DFT results

LiB in P63/mmc was studied in PBEsol (remark: not checked against measurements; the lattice has imaginary phonons at 295 K in one or more functionals), where its ρ₀λ product along a (constant mean free path approximation) equals 54.5 ×10⁻¹⁶ Ω m², its ρλ along the c axis at constant λ equals 7.43 ×10⁻¹⁶ Ω m² and its direction-averaged ρ₀λ product (constant mean free path approximation) equals 17.5 ×10⁻¹⁶ Ω m².